First-principles data

crystal & system & theory & remark & result \\
\hline
elementary step CH2CHCH2* + * → CH2CHCH* + H* on Ir(100) & - & optB88-vdW//rev-vdW-DF2 & the same calculation in rev-vdW-DF2 missed its lab check & activation barrier from the adsorbed reactant 0.39 eV \\
reaction Ru(hfac)2(CO)2* → Ru(hfac)2(CO)* + CO* on Ru(0001) precovered with 3.8 CO per nm² & 1.59 nm² cell, hfac: hexafluoroacetylacetonate & optB88-vdW//rev-vdW-DF2 & the same calculation in rev-vdW-DF2 missed its lab check on clean surfaces' barriers & activation barrier from the adsorbed reactant 0.13 eV; energy of the transition state less that on the clean surface, both relative to the gas 0.19 eV \\
CH3CH2I* dissociation to CH3CHI* + H* on N(CH3)2/Mo(110) with 4.5 N(CH3)2 species/nm² & 1.12 nm² of surface per periodic cell & r2SCAN+rVV10//rev-vdW-DF2 & the same calculation in rev-vdW-DF2 missed its lab check on clean surfaces' barriers; the program warned about an electronic state; the layer rearranges into a higher form than its reference, and a lower one may exist; a reactant or product has no intact minimum; further bonds break past the saddle & activation barrier from the adsorbed reactant 1.86 eV \\
the reaction CH3OH* → CH3* + OH* on Al/Ru-terminated RuAl(110) & - & optB88-vdW//rev-vdW-DF2 & the same calculation in rev-vdW-DF2 missed its lab check; the path may rise further; only an estimate, as no saddle converged & activation barrier from the adsorbed reactant 0.76 eV; energy of the transition state relative to the gas-phase reactant 0.04 eV \\
elementary step HN(CH3)2* + * → N(CH3)2* + H* on Pt(111) & - & rev-vdW-DF2 & this method missed its lab check & activation barrier from the adsorbed reactant 1.21 eV; energy of the transition state relative to the gas-phase reactant -0.29 eV \\
N2O* dissociation to NO* + N* on PF3/Rh(111) with 3.0 PF3 species/nm² & 1.01 nm² of surface per periodic cell & RPBE//rev-vdW-DF2 & the saddle is mainly another motion than the bond's breaking & activation barrier from the adsorbed reactant 0.44 eV; reverse activation barrier from the separately adsorbed products 1.76 eV; energy of the transition state relative to the gas-phase reactant 0.42 eV; energy of the transition state less that on the clean surface, both relative to the gas -0.17 eV \\
Cl loss from SiHCl3* to give SiHCl2* and Cl* on the Si-terminated (111) facet of CoSi2 already carrying 5.4 Co adatoms per nm² & 1.12 nm² of surface per periodic cell & rev-vdW-DF2 & this method missed its lab check on clean surfaces' barriers; it may split as it lands; the program warned about an electronic state; DFT didn't follow the whole path & activation barrier from the adsorbed reactant 0.25 eV \\
the reaction Ta(CH3)3Cl2* → Ta(CH2)(CH3)2Cl2* + H* on Si-terminated TaSi2(10-12) precovered with 6.5 I per nm² & 1.53 nm² cell & optB88-vdW//rev-vdW-DF2 & the same calculation in rev-vdW-DF2 missed its lab check on clean surfaces' barriers; the surface itself rearranges; an adsorbed state may be short-lived; the layer rearranges into a higher form than its reference, and a lower one may exist; the search may have missed a lower arrangement of the layer & activation barrier from the adsorbed reactant 2.46 eV \\
the reaction CHNH* → CNH* + H* on Al-terminated NiAl(100) & - & rev-vdW-DF2 & this method missed its lab check & activation barrier from the adsorbed reactant 1.72 eV \\
fragmentation of adsorbed CH3CCHCCH into CH3CCHC and CH adspecies on Al-terminated Ni2Al3(10-11) & - & RPBE//rev-vdW-DF2 & - & activation barrier from the adsorbed reactant 1.50 eV \\
reaction ZrCl2* → ZrCl* + Cl* on Al-terminated D023-ZrAl3(110) & - & r2SCAN+rVV10//rev-vdW-DF2 & the same calculation in rev-vdW-DF2 missed its lab check & activation barrier from the adsorbed reactant 0.77 eV \\
reaction Hf(CH3O)(MeCp)(CH3)* → Hf(CH3O)(MeCp)* + CH3* on Hf/N-terminated HfN(100) & - & RPBE//rev-vdW-DF2 & the saddle has no imaginary mode on a rigid slab & activation barrier from the adsorbed reactant 0.58 eV \\
the reaction AlH3(N(CH3)3)* → AlH3* + N(CH3)3* on Al-terminated Al3Ti(110) precovered with 6.4 I per nm² & 1.4 nm² cell & r2SCAN+rVV10//rev-vdW-DF2 & the same calculation in rev-vdW-DF2 missed its lab check on clean surfaces' barriers; an adsorbed state may be short-lived; the layer has a lower arrangement that the search missed; only an estimate, as no saddle converged & activation barrier from the adsorbed reactant 1.03 eV \\
surface reaction Si3H8(ads) → SiH3SiH2SiH2(ads) + H(ads) on Ni/Si-terminated NiSi(111) initially covered with CO at 8.6 per nm² & 1.16 nm² of surface per periodic cell & rev-vdW-DF2 & this method missed its lab check on clean surfaces' barriers; the surface itself rearranges; the layer rearranges into a higher form than its reference, and a lower one may exist; the saddle is mainly another motion than the bond's breaking & activation barrier from the adsorbed reactant 1.08 eV; reverse activation barrier from the separately adsorbed products 1.59 eV; energy of the transition state relative to the gas-phase reactant 0.63 eV \\
the reaction HCl* → Cl* + H* on Si-terminated PtSi(011) (axes b < a < c) precovered with 7.6 Pt per nm² & 1.58 nm² cell & optB88-vdW//rev-vdW-DF2 & the same calculation in rev-vdW-DF2 missed its lab check on clean surfaces' barriers; an adsorbed state may be short-lived; the layer has a lower arrangement that the search missed; the saddle has no imaginary mode on a rigid slab & activation barrier from the adsorbed reactant 0.00 eV \\